Simulation summary

In experiments on PtCo (P4/mmm), the density is 15.5 g/cm³ (permanent magnet grade). Within DFT-PBE, PtCo [C2/m] is found to have a theoretical density of 15.62 g/cm³, an average distance from each atom to its closest neighbor of 2.593 angstrom, a lattice constant a of 9.597 angstrom, a lattice parameter b of 2.697 angstrom, a lattice constant c of 4.589 angstrom and a β (conventional cell) of 114.6 deg. Within DFT-PBE, filled skutterudite CaOs4Sb12 [Im-3] is found to have a theoretical density of 8.947 g/cm³, an average distance from each atom to its closest neighbor of 2.707 angstrom, a lattice constant a of 9.434 angstrom and a mean distance d_avg of the 12 nearest atoms from the Ca site of 3.529 angstrom. CSi7 [R3] was studied in DFT-PBEsol, where its theoretical density equals 2.783 g/cm³, its average distance from each atom to its closest neighbor equals 2.078 angstrom, its lattice constant a equals 8.753 angstrom, its lattice constant c equals 5.628 angstrom and its mean distance d_avg of the 4 nearest atoms from the C site equals 1.962 angstrom. HfPtSe4 [P-3m1] was studied in PBE+D3(BJ), where its theoretical density equals 8.572 g/cm³, its average distance from each atom to its closest neighbor equals 2.594 angstrom, its lattice constant a equals 3.732 angstrom, its lattice constant c equals 22.14 angstrom and its mean distance d_avg of the 6 nearest atoms from the Hf site equals 2.675 angstrom. Within PBE+D3(BJ), SbB2As3 [P-6m2] is found to have a theoretical density of 4.907 g/cm³, an average distance from each atom to its closest neighbor of 2.201 angstrom, a lattice constant a of 3.442 angstrom, a lattice constant c of 24.29 angstrom and a Sb-site bond distance averaged over the first neighbor shell of 2.627 angstrom. In the lab, Sr (Im-3m) shows a density of 2.52 g/cm³ (γ, bcc, high-temperature phase, actual measurement temperature unclear) and a = 4.84 Å (γ, bcc). Within DFT-r2SCAN, Sr [Im-3m] is found to have a theoretical density of 2.605 g/cm³, an average distance from each atom to its closest neighbor of 4.171 angstrom, a lattice constant a of 4.816 angstrom and a mean distance d_avg of the 8 nearest atoms from the Sr site of 4.171 angstrom. Within DFT-PBEsol, ZrPtGe [P42/mmc] is found to have a theoretical density of 10.04 g/cm³ and an average distance from each atom to its closest neighbor of 2.686 angstrom. Within rev-vdW-DF2, Co2OF2 [C2/m] is found to have a theoretical density of 4.006 g/cm³, an average distance from each atom to its closest neighbor of 1.894 angstrom, a lattice constant a of 9.687 angstrom, a lattice parameter b of 5.997 angstrom, a lattice constant c of 5.027 angstrom and a β (conventional cell) of 102.6 deg. Within rev-vdW-DF2, NiWO4 [Cmmm] (collinear AFM, moments changing sign from one (010) plane to the next) is found to have a theoretical density of 8.028 g/cm³ and an average distance from each atom to its closest neighbor of 1.936 angstrom. CaZnPt2F12 [P-1] was studied in DFT-PBE, where its theoretical density equals 5.182 g/cm³, its average distance from each atom to its closest neighbor equals 1.984 angstrom, its lattice constant a equals 5.261 angstrom, its lattice parameter b equals 5.614 angstrom, its lattice constant c equals 9.306 angstrom and its mean distance d_avg of the 6 nearest atoms from the Ca site equals 2.274 angstrom. ZnSiN2 [R3m] was studied in DFT-PBEsol, where its theoretical density equals 4.822 g/cm³, its average distance from each atom to its closest neighbor equals 1.779 angstrom, its lattice constant a equals 3.058 angstrom, its lattice constant c equals 15.49 angstrom and its mean distance d_avg of the 4 nearest atoms from the Si site equals 1.821 angstrom. Cd5SSe2Te2 [Imm2] was studied in DFT-PBEsol, where its theoretical density equals 7.034 g/cm³, its average distance from each atom to its closest neighbor equals 2.789 angstrom, its lattice constant a equals 4.018 angstrom, its lattice parameter b equals 5.785 angstrom, its lattice constant c equals 20.46 angstrom and its mean distance d_avg of the 6 nearest atoms from the Cd site equals 2.881 angstrom.